compound, system, method, remark, ⁶⁹Ga isotropic hyperfine coupling [MHz], "b(⁶⁹Ga) (axial hf term, A∥ = a + 2b) [MHz]"
GaN, "point defect Ge(N), charge 0, spin 1/2, about C1 symmetry, nucleus: Ga with 4 N at 1.93 to 1.95 Å, 4.94 Å from the atom with the most spin", DD-PBE0 on HSE06 geometries, the isotropic part lacks core polarization, 26.6, 3.00